Simulation summary

According to PET-OMat-S (machine-learned potential), monoclinic CaAu2P (Cm, monoclinic) has a formation energy from the elements of -0.63 eV per atom.
At the HSE06 hybrid DFT level, tetragonal TaTi2W3 (P4/mmm, tetragonal) shows a formation energy from the elements of 0.12 eV per atom.
At the r2SCAN meta-GGA level, monoclinic ordered Bi2S2.5Te0.5 (C2/m, monoclinic) shows a formation energy from the elements of -0.31 eV per atom.
At the HSE06 hybrid DFT level, orthorhombic Au2Cu3AgIn2 (C222, orthorhombic) shows a formation energy from the elements of -0.11 eV per atom.